Computed values

With HSE06+D3, we obtain for NbOBrI2 (#12) (at 4 GPa) a maximum distance from Nb to its first-shell neighbors of 1.902 Å and a relative volume variation of -16.10 %.
Calculations on In3ScO6 (#148) with DFT (LDA) yield an effective mass of electrons of 0.25 mₑ.
With DFT (LDA), we obtain for TiIr4Cu (#216) an electronic DOS in a window of about ±0.2 eV centered on the Fermi energy of 1.161 states/eV per atom.
With optB88-vdW, we obtain for C (I4/mmm) an electronic DOS in a window of about ±0.2 eV centered on the Fermi energy of 0.404 states/eV per atom and an average band velocity magnitude at EF of 7.802 10⁵ m/s.